Computed values

| Compound | Space group | Case | Functional | Zn nearest-neighbour distance at the dislocation core (q = +2) [angstrom] | Löwdin atomic charge of Zn at the dislocation core (defect charge state +2) [e] | Distance from the dislocation core center to the most stable site, q = +2 [angstrom] | Voronoi excess volume, before segregation, of its most favourable core site at charge +2 [%] |
|---|---|---|---|---|---|---|---|
| aluminum arsenide (AlAs) | F-43m, #216 | interstitial Zn at the Al core of the 90° Shockley partial, Burgers vector 1/6⟨112⟩, line along ⟨110⟩, glide plane (111), core structure: glide set, with the double-period reconstruction, one defect per 16.1 Å of line | DFT-r2SCAN | 2.44 | 1.24 | 1.3 | 1.3 |